| Compound | Space group | Case | Functional | Remark | Result |
|---|---|---|---|---|---|
| CoAuSe2 | R-3m | holes | r2SCAN with spin–orbit coupling | The undoped crystal's own electrons and holes change the coefficient by 10 μV/K or more up to 10²⁰ per cm³ at 300 K, up to 10²⁰ at 600 K and up to 10²¹ at 900 K, and the second set's often at heavier doping and lower temperature too. Those values, of which some even have their sign reversed, hang on the overlap, and on giving electrons and holes the same relaxation time. r2SCAN can close a real gap. HSE06 gives these bands a gap of 0.36 eV | Seebeck coefficient at 900 K (doping 1e+18 per cm³) -95 μV/K; Seebeck coefficient at 900 K (doping 1e+19 per cm³) -93 μV/K; Seebeck coefficient at 900 K (doping 1e+20 per cm³) -73 μV/K; Seebeck coefficient at 900 K (doping 1e+21 per cm³) 68 μV/K |
| U2(C2O4)F6·2H2O | #15 | - | r2SCAN+U | - | rms displacement at 298 K (C, a) 0.085 Å; rms displacement at 298 K (C, b) 0.108 Å; rms displacement at 298 K (C, c) 0.100 Å; rms displacement at 298 K (O, a) 0.113 Å; rms displacement at 298 K (O, b) 0.117 Å; rms displacement at 298 K (O, c) 0.127 Å |
| Ti2MgO5 | #36 | at a temperature of 300 K | DFT (r2SCAN) | - | lattice thermal conductivity (a) 7.1 W/(m K); lattice thermal conductivity (b) 5.3 W/(m K); lattice thermal conductivity (c) 6.4 W/(m K) |
| GaSrLiN2 | #12 | - | DFT (r2SCAN) | - | highest phonon frequency 742 cm-1; highest longitudinal phonon frequency at gamma 737 cm-1; mean phonon frequency 337 cm-1; Debye temperature of the mean phonon frequency 647 K; widest phonon gap 27 cm-1; zero point energy 62.7 meV/atom |